{"compound": "V2CoIr2CuAl2", "space_group": "P-4m2", "method": "DFT (r2SCAN)", "formation enthalpy [eV/atom]": -0.58}
{"compound": "LiHoW2O8", "space_group": "P2/c", "method": "DFT (r2SCAN)", "formation enthalpy [eV/atom]": -2.76}
{"compound": "tetragonal Ag3Zn4Ga", "space_group": "P4/mmm, no. 123", "method": "DFT (r2SCAN)", "formation enthalpy [eV/atom]": 0.02}
{"compound": "tetragonal CsAc2PtO5", "space_group": "P4/mbm, no. 127", "method": "DFT (r2SCAN)", "formation enthalpy [eV/atom]": -2.47}
{"compound": "rhombohedral NiMn3O8", "space_group": "R-3m, no. 166", "method": "r2SCAN+U+rVV10", "formation enthalpy [eV/atom]": -1.48}
{"compound": "triclinic C14H14Br2N6O", "space_group": "P-1, no. 2", "method": "r2SCAN+rVV10", "formation enthalpy [eV/atom]": -0.07}
{"compound": "tetragonal Sr2Rh4PdSb3", "space_group": "P-4m2, no. 115", "method": "DFT (r2SCAN)", "formation enthalpy [eV/atom]": -0.69}
{"compound": "Rb3AcV2O8", "space_group": "P-3m1", "method": "DFT (r2SCAN)", "formation enthalpy [eV/atom]": -2.75}
{"compound": "tetragonal MnPtCu2", "space_group": "P4/mmm, no. 123", "method": "DFT (r2SCAN)", "formation enthalpy [eV/atom]": -0.32}
{"compound": "MoCr2", "space_group": "Cmcm", "method": "DFT (r2SCAN)", "formation enthalpy [eV/atom]": 0.15}
{"compound": "tetragonal Ta2NiRuSn2", "space_group": "I-42d, no. 122", "method": "DFT (r2SCAN)", "formation enthalpy [eV/atom]": -0.28}
{"compound": "orthorhombic MnSn2SbSe5", "space_group": "Cmc21, no. 36", "method": "r2SCAN+rVV10", "formation enthalpy [eV/atom]": -0.46}
{"compound": "triclinic RbCuFeBr5", "space_group": "P1, no. 1", "method": "r2SCAN+U+rVV10", "formation enthalpy [eV/atom]": -0.94}
{"compound": "tetragonal SrIrZn2Ga", "space_group": "P4/mmm, no. 123", "method": "DFT (r2SCAN)", "formation enthalpy [eV/atom]": -0.45}
{"compound": "monoclinic LaPSe4", "space_group": "P21/m, no. 11", "method": "r2SCAN+rVV10", "formation enthalpy [eV/atom]": -1.06}
{"compound": "La2AcS3", "space_group": "Immm", "method": "r2SCAN+rVV10", "formation enthalpy [eV/atom]": -2.41}
{"compound": "triclinic C15H13FO2", "space_group": "P-1, no. 2", "method": "r2SCAN+rVV10", "formation enthalpy [eV/atom]": -0.20}
{"compound": "Dy4Si3S12", "space_group": "P21/c", "method": "DFT (r2SCAN)", "formation enthalpy [eV/atom]": -1.64}
{"compound": "hexagonal PdAuGa", "space_group": "P-62m, no. 189", "method": "DFT (r2SCAN)", "formation enthalpy [eV/atom]": -0.44}
{"compound": "TaRuRhIn", "space_group": "F-43m", "method": "DFT (r2SCAN)", "formation enthalpy [eV/atom]": -0.42}
{"compound": "monoclinic CsCuS3", "space_group": "C2/c, no. 15", "method": "r2SCAN+rVV10", "formation enthalpy [eV/atom]": -0.61}
{"compound": "orthorhombic In2CrWO8", "space_group": "Cmmm, no. 65", "method": "r2SCAN+U", "formation enthalpy [eV/atom]": -1.99}
{"compound": "orthorhombic Sc5HfCu6", "space_group": "Cmmm, no. 65", "method": "DFT (r2SCAN)", "formation enthalpy [eV/atom]": -0.24}
{"compound": "C8H10MnN4O6", "space_group": "P21/c", "method": "r2SCAN+rVV10", "formation enthalpy [eV/atom]": -0.57}